Q: What does DFT (r2SCAN) give for the (110) surface of RhZnSb (F-43m) (17.1 Å film)?
A: The density of states within about 0.2 eV of the Fermi level is 0.529 states/eV per atom.

Q: What does DFT (r2SCAN) give for a neutral P vacancy (next to 3 Al and 1 In) in InAlPSb (R3m, No. 160) (32-atom cell)?
A: The mean outward shift of the defect site's first shell of neighbours is -0.473 Å and the largest shift of a host atom is 2.245 Å.